Calculated properties

hafnium niobium tin sulfide (HfNbSnS6) in P312, trigonal, 2D form, 1L | HSE06+D3(BJ) | calculated band gap: 0.00 eV
Ge6Si5C3 in Cm, monoclinic, neutral v(C) defect (next to 1 Ge and 3 Si), supercell size: 28 atoms | HISS | mean density of states in a window of roughly ±0.4 eV centred on EF: 0.087 states/eV per atom
silver tin chromium selenide (AgSnCrSe3) in Cmcm, orthorhombic | vdW-DF2 | net spin moment: 0.50 μB/atom
Pd-Ag compound Pd7Ag2 in P-31m, trigonal | r²SCAN | unit cell dimension a: 4.819 Å | lattice parameter c: 6.886 Å | calculated density: 11.52 g/cm3 | mean distance to the closest neighbouring atom: 2.771 Å | minimum distance between any two atoms: 2.765 Å
lanthanum iridium arsenide (LaIrAs2) in R-3m, rhombohedral | PBEsol (remark: without LO-TO splitting) | highest-frequency Γ mode without LO–TO splitting: 220 cm^-1
TiMoReS6 in Cm, sheet, 1 layer | HSE06+D3(BJ) | calculated band gap: 0.00 eV
zirconium zinc antimonide (Zr6ZnSb2) in P-62m, hexagonal, (10-10) facet, 19.8 Å thick | HSE06 (remark: doubtful: it includes the strain energy of another functional's geometry) | surface energy σ: 1.77 J m⁻²
neptunium silicide (NpSi) in Cmcm, orthorhombic, (001) facet, 10.2 Å thick | r²SCAN | mean distance to the closest neighbouring atom: 2.363 Å | slab thickness between the outermost nuclei: 9.024 Å | minimum distance between any two atoms: 2.285 Å
Na2ZnGe2S6 in Cc | r²SCAN | unit cell dimension a: 7.306 Å | unit-cell parameter b: 12.39 Å | lattice parameter c: 11.54 Å
Hf3Sn2S5Se5 in P3m1, trigonal, Ga(Sn) defect (site 2 of 2), 1 out of 6 | PET-OMat-S (machine-learned potential) (remark: doubtful: it includes the strain energy of another functional's geometry) | substitutional energy: 0.45 eV
Ti2C (dititanium carbide) in I41/amd, tetragonal, Sb(Ti) defect, 1 out of 16 | HSE06 (remark: doubtful: it includes the strain energy of another functional's geometry) | substitutional energy: 3.49 eV
Ge3Si in Pmc21, (010) surface, 6.9 Å film, hydrogen-capped | PBEsol | E_vac − E_VBM: 4.48 eV
strontium iridium oxide (Sr4IrO6) in R-3c, rhombohedral, Br(O) defect, 1 out of 24 | HSE06 | calculated maximum gap around the Fermi energy: 1.739 eV | calculated highest occupied to lowest unoccupied eigenvalue gap: 1.430 eV | total magnetic moment per cell: 3 Bohr magnetons | maximum atom-resolved spin moment: 0.581 Bohr magnetons
monoclinic double perovskite Sr2ScNbO6, S(O) defect (site 2 of 3), 1 out of 24 | r²SCAN (remark: doubtful: the cell may not be fully relaxed) | unit cell dimension a: 5.796 Å | unit-cell parameter b: 5.791 Å | lattice parameter c: 9.918 Å | mean dopant–neighbour distance over the 2 closest atoms: 2.359 Å | volume change per atom: 2.981 %
Mo3Ir2Cu3 in R32, neutral Ir vacancy, 32-atom cell | HISS | mean density of states in a window of roughly ±0.4 eV centred on EF: 0.496 states/eV per atom
indium vanadate-I, S(O) defect (site 1 of 5), 1 out of 32 | GAM | calculated maximum gap around the Fermi energy: 2.863 eV | calculated highest occupied to lowest unoccupied eigenvalue gap: 2.863 eV